{"compound": "ZrIrNiSn", "space_group": "R3m", "system": "ε_[11-20] = +1.2%, uniaxial", "method": "hybrid DFT (HSE06)", "computed band gap [eV]": 0.00}